The etch step (*O)3Si(OH) + HCOOH(g) → (*O)2Si(OCHO)(OH) + *OH (HCOOH breaking the Si-O back bond) on OH-terminated SiO2(101) (α-cristobalite, single silanols, 4.9 OH nm⁻²) (in-plane cell area of 1.63 nm²) was studied in r²SCAN+rVV10 (remark: charges from the smooth valence density), where its Bader charge QB (reacting Si, TS) equals 3.22 e and its Bader charge QB (reacting H, TS) equals 0.70 e.
The reaction RuO4 → RuO4(H)* (in which the surface's Si-H bond parts, with what it took from the surface in brackets) on β-Si3N4(0001) with 6.0 Si-H and 6.0 NH per nm² (1.50 nm² cell) was studied in r²SCAN+rVV10, where its qB(reacting Si, TS) from Bader charge analysis equals 3.02 e and its qB(reacting H, TS) from Bader charge analysis equals -0.28 e.